{"formula": "GaAs", "sg": "F-43m", "case": "ordered alloy with Mn on 1 of 8 Ga sites, neutral Ga7MnAs8 cell of symmetry F-43m, in shear on (111) along [11-2], other stresses relaxed", "xc": "r2SCAN meta-GGA", "cell magnetic moment M_tot (16 atoms, 35% shear strain) [μ_B]": 4.08, "cell magnetic moment M_tot (16 atoms, 35.9% shear strain) [μ_B]": 4.08, "cell magnetic moment M_tot (16 atoms, 36.8% shear strain) [μ_B]": 4.06, "cell magnetic moment M_tot (16 atoms, 38.5% shear strain) [μ_B]": 4.03}